First-principles data

Ge3SeS5 (#146), constrained to the Pt3SeS5 lattice | HSE06+D3(BJ) (remark: doubtful: it relaxed to a cell whose proportions differ from the given one's by over 8%) | N(E) within ~0.2 eV of EF: 0.067 states/eV per atom
NaYW2O8 (#82), constrained to the NaBiW2O8 lattice | SCAN | calculated direct band gap: 4.391 eV
YGaCO (#166) | SG4 | calculated energy gap: 0.87 eV
Sr2NiAl2Ga (#187), constrained to the Sr2PdAl2Ga lattice | HSE06 hybrid DFT | calculated energy gap: 0.00 eV
Hf3Nb5Ru4 (#139) | r2SCAN meta-GGA | softest optical mode frequency at q = 0 (negative if unstable): 78.14 1/cm
MoRhCu2 (#123) | WC | formation energy per atom: 0.25 eV atom⁻¹
Ta3Nb3As3Sb2P (C2), -2.25% biaxial strain in the (001) plane | r2SCANh | strain energy per atom: 24.20 meV/atom | average in-plane normal stress (+ tensile, − compressive): -9.890 GPa
ScZrP (#129), constrained to the ScTiP lattice | r2SCAN meta-GGA | ρ0λ along c: 19.38 10⁻¹⁶ Ω m²
Sc2YAlN4 (#156) | HSE06 hybrid DFT | calculated direct band gap: 2.815 eV
CdZnS2 (#160) | optB88-vdW | V/N: 22.9 A^3/atom
Cs2CaSe2 (#72) | DFT (PBEsol) | conduction-band effective mass: 0.30 m_0
Hg6S5Se (#156) | HSE06 hybrid DFT (remark: doubtful: it includes the strain energy of another functional's geometry) | formation energy per atom: -0.22 eV atom⁻¹
Ag2ZnTiTe4 (#82) | SevenNet-l3i5 (machine-learned potential) | softest optical mode frequency at q = 0 (negative if unstable): 23.59 1/cm
KScSe2 (#166) | PET-OMAD-S (machine-learned potential) | average κL at room temperature: 4.124 W m⁻¹ K⁻¹ | lattice contribution to the thermal conductivity normal to the c axis at room temperature: 4.726 W m⁻¹ K⁻¹ | phonon thermal conductivity along the c-axis at room temperature: 2.921 W m⁻¹ K⁻¹ | Tr(κL)/3 at room temperature with zero isotopic mass variance: 4.205 W m⁻¹ K⁻¹
Mg3HgO4 (#25) | DFT-LDA | N(E) within ~0.2 eV of EF: 0.040 states/eV per atom
CSi3 (#160) | DFT (PBEsol) (remark: without LO-TO splitting) | ω_max(Γ): 759 1/cm
BiInSb2S6 (R3m) | r2SCAN+D3(BJ) | formation energy per atom: -0.48 eV atom⁻¹
InGa5As5Sb (#156) | DFT (PBEsol) | V/N: 24.5 A^3/atom
Hg4STe3 (#160) | DFT (PBEsol) | formation energy per atom: -0.13 eV atom⁻¹
SrCuIn2Sn (I4mm) | HSE06 hybrid DFT | calculated energy gap: 0.00 eV
BaPt4Ga (F-43m) | r2SCAN+SOC | V/N: 19.3 A^3/atom
Mg2Zn2SeTe3 (#115) | DFT (PBEsol) | calculated energy gap: 1.58 eV
CuGa3P2Se2 (#115), constrained to the CuAl3P2Se2 lattice | HSE06 hybrid DFT | calculated direct band gap: 1.586 eV
MgTaN2 (#166) | DFT (PBEsol) | K0: 231 GPa